Computed values

## polar o-phase (Pca21) HfO2 (011) film with 8 layers of metal ions and vacuum on both sides, polar axis c, bare
r2SCAN+rVV10 results
remark: not checked against measurements; it may have no barrier to the lower form; only metastable; the k-mesh can miss a band edge
E_vac − E_CBM(bulk) at the positive polar face: 0.31 eV
bulk-referenced electron affinity (negative polarization face): 2.37 eV

## polar o-phase (Pca21) Hf0.5Zr0.5O2 (111) film with 8 layers of metal ions and vacuum on both sides, polar axis c, Hf and Zr in alternate planes, with 4 × (O replaced by 2 F) on each face per 45 Å² cell
one-shot HSE06 on r2SCAN+rVV10 orbitals and geometries results
remark: not checked against measurements; the k-mesh can miss a band edge
bulk-referenced electron affinity (negative polarization face): 4.77 eV

## polar o-phase (Pca21) ZrO2 (010) film with 2 layers of metal ions and vacuum on both sides, polar axis c, bare
one-shot HSE06 on r2SCAN+rVV10 orbitals and geometries results
remark: not checked against measurements; it may have no barrier to the lower form; only metastable; the k-mesh can miss a band edge
mean electron affinity of the two faces: 2.92 eV